DFT results

## Ta in bcc Mo (at the Σ3 (110) twist GB), sitting substitutionally on Mo positions, solute excess counted as 1.19 solute atoms per nm²
PBEsol + Landauer transport results
remark: the same calculation in r2SCAN missed its lab check on pure metals' clean boundaries; the solute hardly binds there; the solute's site lies off the boundary plane; may not be converged
ΔRA relative to the clean boundary: 0.013 fΩ m²
RA product: 0.754 fΩ m²
mean electron reflection probability: 47.5 %
areal Landauer conductance: 0.6293 ×10¹⁵ S/m²

## P at the Σ5 (210)[001] symmetric tilt grain boundary in fcc Cu, sitting substitutionally on Cu positions, solute excess counted as 1.17 solute atoms per nm²
PBEsol + Landauer transport results
remark: the same calculation in r2SCAN missed its lab check on pure metals' clean boundaries; may not be converged
ΔRA relative to the clean boundary: 0.122 fΩ m²
RA product: 0.261 fΩ m²
mean electron reflection probability: 23.2 %
areal Landauer conductance: 0.8904 ×10¹⁵ S/m²

## B solute at the (112̄1)[11̄00] STGB in hcp Ru, interstitial impurity, 4.77 impurity atoms per nm²
r2SCAN + Landauer transport results
remark: this method missed its lab check on pure metals' clean boundaries; may not be converged
ΔRA relative to the clean boundary: 0.256 fΩ m²
RA product: 0.652 fΩ m²
mean electron reflection probability: 50.6 %
areal Landauer conductance: 0.7762 ×10¹⁵ S/m²